Task: estimate the DFT-LDA result for the Y-Ni-Cu compound YNiCu in #51.
Answer: electronic density of states near the Fermi level (within about 0.4 eV) 0.686 states/eV per atom

Q: What does DFT (PBEsol) give for the (010) surface of hafnium niobium tungsten carbide (Hf2NbWC4) in #12 (6.3 Å film)?
A: The electronic density of states near the Fermi level (within about 0.2 eV) is 0.439 states/eV per atom.

Q: What does DFT (PBEsol) give for a neutral vacant Ag site in Ti-Ag-Al compound TiAgAl2 in #99 (32-atom cell, from the pure elements)?
A: The defect formation enthalpy ΔHf is 1.04 eV.

Task: estimate the DFT (r2SCAN) result for the (110) surface of Cr-Ir compound CrIr in #123 (9.3 Å film) (remark: doubtful: it includes the strain energy of another functional's geometry).
Answer: γ_surf 2.70 J/m^2

Q: What does r2SCAN+SOC give for SrPt4Ga2 in P42/mnm?
A: The electronic density of states near the Fermi level (within about 0.4 eV) is 0.375 states/eV per atom.

Task: estimate the PET-OMat-S (machine-learned potential) result for Ga replacing Zn in Ru-Rh-Zn-Sn compound RuRhZnSn in #216 (1 in 8).
Answer: substitution energy -0.42 eV

Q: What does DD-r2SCANH give for Ge replacing O (site 1 of 3) in alpha-molybdenum(VI) oxide (8.33% Ge)?
A: The theoretical energy gap between occupied and unoccupied states is 0.000 eV.

Q: What does DFT-LDA give for the (001) surface of V-Mo compound VMo2 in #12 (8.7 Å film)?
A: The theoretical band gap is 0.00 eV.

Q: What does r2SCAN+SOC give for the (10-11) surface of Ta-Zn compound Ta6Zn7 in #166 (4.3 Å film)?
A: The electronic density of states near the Fermi level (within about 0.2 eV) is 0.784 states/eV per atom.

Task: estimate the DFT (PBEsol) result for Li replacing Ga (9-fold site) in La-Pt-Ga compound LaPt6Ga4 in #187 (1 in 12).
Answer: substitution energy 0.44 eV

Task: estimate the DFT (r2SCAN) result for a neutral vacant Pd site (site 3 of 5) in Pd-Cu-Sn compound Pd12CuSn3 in #123 (32-atom cell).
Answer: electronic density of states near the Fermi level (within about 0.4 eV) 0.633 states/eV per atom

Q: What does hybrid DFT (HSE06) give for lithium copper silver oxide (LiCu2AgO4) in #25 (remark: doubtful: a missing or small moment may come from starting with too little spin, or none)?
A: The electronic density of states near the Fermi level (within about 0.4 eV) is 0.270 states/eV per atom.

Q: What does DFT (r2SCAN) give for a neutral vacant Rh site (site 1 of 3) in strontium rhodium boride (Sr3Rh8B6) in #69 (34-atom cell, from the pure elements)?
A: The defect formation enthalpy ΔHf is 3.38 eV.

Q: What does r2SCAN+rVV10 give for MgLaPtGe2 in I-4m2?
A: The electronic density of states near the Fermi level (within about 0.4 eV) is 0.244 states/eV per atom.

Q: What does vdW-DF-C09 give for the (0001) surface of La-Pd-Al compound La2Pd6Al in #166 (17.4 Å film)?
A: The workfunction is 4.21 eV.

Task: estimate the PBEsol+DMFT result for titanium indium oxide (Ti3InO) in #63.
Answer: largest long-lived d-shell local moment in the paramagnetic state 0.260 μB, maximum equal-time d-shell moment 1.652 μB and quasiparticle mass enhancement 1.313

Q: What does hybrid DFT (HSE06) give for the (010) surface of Rb3Li2I5 in Immm (9.1 Å film)?
A: The E_vac − E_VBM is 5.90 eV.

Task: estimate the BEEF-vdW result for the (001) surface of barium indium oxide (Ba4In2O) in #141 (22.8 Å film).
Answer: workfunction 2.78 eV

Q: What does DFT (PBEsol) give for Zn replacing Ni in Ca-Ni compound Ca4Ni in #166 (1 in 7)?
A: The substitution energy is 0.08 eV.

Q: What does PBEsol+U give for Ni substituting for Si (6-fold site) in BaSi4O9 in P-6c2 (1 in 8)?
A: The theoretical widest band gap in the vicinity of the Fermi level is 3.090 eV and the theoretical energy gap between occupied and unoccupied states is 1.443 eV.

Task: estimate the MACE-MPA-0 (machine-learned potential) result for the Mn-Ni-Al-Ga compound MnNi5AlGa in #42.
Answer: energy of mixing ΔE_mix (reference states: MnNi5Ga2 and MnNi5Al2, both in space group I4/mmm) -1.934 meV/atom

Task: estimate the hybrid DFT (HSE06) result for Bi substituting for Sn in a sheet of SnGeSe4 (1 in 4).
Answer: workfunction 6.17 eV

Q: What does DFT (PBEsol) give for the (11-20) surface of Ca-Y-Rh-Sn compound CaYRh4Sn2 in #187 (6.7 Å film)?
A: The electronic density of states near the Fermi level (within about 0.2 eV) is 0.631 states/eV per atom.

Q: What does DFT (r2SCAN) give for Ru replacing Co (next to 8 Co and 4 Fe) in Fe-Co-Ni compound FeCo2Ni2 in #107 (1 in 18)?
A: The unit-cell parameter a is 2.482 Å, the c lattice constant is 17.80 Å, the ⟨d⟩ from the doped site to its 12 NNs is 2.545 Å and the change in average atomic volume is 1.039 %.